Calculated properties

[r2SCAN+rVV10 on rescaled rev-vdW-DF2 geometries] Al/Rh-terminated RhAl(110) with N in a subsurface interstitial position, 4 N adatoms per cell (5.3 nm⁻²), the most weakly bound one moved to its preferred site between 2.15 and 4.3 Å deep while the rest remain adsorbed (remark: the same calculation in rev-vdW-DF2 missed its lab check on pure metals; reference state: metastable, as a structure with two adatoms bonded lies lower): energy relative to adsorbed N = 2.12 eV
[RPBE on rescaled rev-vdW-DF2 geometries] Si/Ti-terminated TiSi(210) with N in a subsurface interstitial position, axes b < c < a, the most weakly bound atom of an adsorbed layer of 5.1 N atoms/nm² (5 per cell), with the others left on the surface, most stable site 2.15 to 4.3 Å deep (remark: the same calculation in rev-vdW-DF2 missed its lab check on pure metals): energy relative to adsorbed N = 0.98 eV